orthorhombic Y3Zn2Al3 (Cmcm) by optB88-vdW => near-Fermi-level density of states (DOS, window half-width ≈ 0.4 eV) 0.705 states/eV per atom
ZrTiSe2Te2, Te_Se⁰ in a sheet, 36-atom simulation cell, with respect to the elemental phases by DFT-LDA (remark: doubtful: it includes the strain energy of another functional's geometry) => defect formation enthalpy ΔH_f 0.58 eV